Computed values

When Br₂HgNa (space group R3̄m) (lattice parameters set to NaAuBr₂ values) is calculated with r²SCAN, the average nearest-neighbor distance is 2.888 Å and the average Hg-site bond length (6 nearest neighbors) is 3.035 Å.
We ran GGA-PBEsol on MnZnTe2 (space group R-3m) (+0.8% uniaxial strain along [0001]) and found that its strain averaged over the two transverse directions is -0.329 %.
When Au₄InSn (space group R3) is calculated with GGA-PBEsol, the density of states within about 0.2 eV of the Fermi energy is 0.295 states/eV per atom.
We ran revPBE on Al₃Cu (space group R3̄m) (remark: doubtful) and found that its mean Fermi speed is 9.103 10⁵ m/s.